Calculated properties

TlAl(CO3)2 (R-3) by AFQMC on cohesion (against r²SCAN) → cohesive energy correction ΔE_coh from AFQMC -0.04 eV atom⁻¹
BaSn3S4 (Pm) by AFQMC on cohesion (against r²SCAN) → cohesive energy correction ΔE_coh from AFQMC 0.10 eV atom⁻¹
spinel dimagnesium silicate by AFQMC on cohesion (against r²SCAN) → cohesive energy correction ΔE_coh from AFQMC 0.00 eV atom⁻¹
rubidium lithium thallium fluoride Rb2LiTlF6 (Fm-3m, No. 225) by AFQMC on cohesion (against r²SCAN) → cohesive energy correction ΔE_coh from AFQMC 0.01 eV atom⁻¹
KZnAsO4 (I-4) by AFQMC on cohesion (against r²SCAN) → cohesive energy correction ΔE_coh from AFQMC 0.02 eV atom⁻¹
chalcopyrite lithium gallium ditelluride by AFQMC on cohesion (against r²SCAN+rVV10) → cohesive energy correction ΔE_coh from AFQMC -0.06 eV atom⁻¹
Ga2AlAsS3 (Cm, No. 8) by AFQMC on cohesion (against r²SCAN+rVV10) → cohesive energy correction ΔE_coh from AFQMC -0.05 eV atom⁻¹
calcite-type aluminium orthoborate by AFQMC on cohesion (against r²SCAN) → cohesive energy correction ΔE_coh from AFQMC -0.02 eV atom⁻¹
potassium bismuth telluride KBiTe2 (R-3m, No. 166) by AFQMC on cohesion (against r²SCAN+rVV10) → cohesive energy correction ΔE_coh from AFQMC -0.09 eV atom⁻¹
calcium zinc nitride CaZn2N2 (P-3m1, No. 164) by AFQMC on cohesion (against r²SCAN) → cohesive energy correction ΔE_coh from AFQMC -0.07 eV atom⁻¹
rutile germanium oxide (P42/mnm, No. 136) by AFQMC on cohesion (against r²SCAN) → cohesive energy correction ΔE_coh from AFQMC 0.07 eV atom⁻¹
Ba2Zn(PO4)2 (C2/m) by AFQMC on cohesion (against r²SCAN) → cohesive energy correction ΔE_coh from AFQMC -0.05 eV atom⁻¹
CdGaAlSe4 (I-4) by AFQMC on cohesion (against r²SCAN+rVV10) → cohesive energy correction ΔE_coh from AFQMC -0.10 eV atom⁻¹
RaSi7P10 (P1, No. 1) by AFQMC on cohesion (against r²SCAN) → cohesive energy correction ΔE_coh from AFQMC 0.13 eV atom⁻¹
Sr2OTe (P4/nmm, No. 129) by AFQMC on cohesion (against r²SCAN+rVV10) → cohesive energy correction ΔE_coh from AFQMC -0.26 eV atom⁻¹
ZnIn2SiAs4 (I-42m) by AFQMC on cohesion (against r²SCAN) → cohesive energy correction ΔE_coh from AFQMC 0.06 eV atom⁻¹
Sr2O(CN2) (R-3m, No. 166) by AFQMC on cohesion (against r²SCAN) → cohesive energy correction ΔE_coh from AFQMC -0.09 eV atom⁻¹